First-principles data

[r2SCAN+rVV10] C₁₄H₁₂ClNO₂ [P-1]: mean electron mass = 7.90 electron masses
[r2SCAN] LaGe₃ [R-3m]: mean Bader basin volume (La) = 21.9 Å³, mean Bader basin volume (Ge) = 22.0 Å³
[r2SCAN] CaCoGa5 [P4/mmm]: shear modulus = 54.4 GPa, Young's modulus = 132 GPa, Poisson ratio = 0.22, density = 6.22 g/cm³, hydrostatic bulk modulus = 77.6 GPa, universal anisotropy index = 0.08
[r2SCAN] SmHP₄O₁₂ [P-1]: mean Bader basin volume (Sm) = 15.4 Å³, mean Bader basin volume (H) = 1.4 Å³, mean Bader basin volume (P) = 2.8 Å³, mean Bader basin volume (O) = 16.5 Å³